intermetallic IrMn [No. 123], +2.4% shear strain between [110] and [001] / WC / electronic DOS in a window of about ±0.4 eV centered on the Fermi energy 0.974 states/eV per atom / largest atomic spin magnetic moment 1.956 μ_B
InAl3PSb3 [No. 160] / r²SCAN / calculated VBM–CBM gap 0.64 eV
B5PAs3Sb [R3m], +2% biaxial strain in the (10-10) plane / GGA-PBEsol / strain energy E_s 11.36 meV per atom / average in-plane stress (σ_xx + σ_yy)/2 (tensile > 0) 6.311 GPa
Ta4Fe2NiPtSn4 [No. 82] / SCAN0 / calculated minimum vertical band gap 2.349 eV
scandium bismuth nitride (Sc3BiN) [No. 221], on the lattice of Sc3InN / PET-OMat-S (machine-learned potential) / bulk modulus 101 GPa
intermetallic SrCd2Bi2 [No. 164] / WC / electronic DOS in a window of about ±0.2 eV centered on the Fermi energy 0.067 states/eV per atom
TaZrCN [No. 166] / SevenNet-0 (machine-learned potential) / volume 11.9 A^3/atom
aluminum titanium oxide (Al2Ti2O7) [No. 15], at 3 GPa / TM / volume 11.5 A^3/atom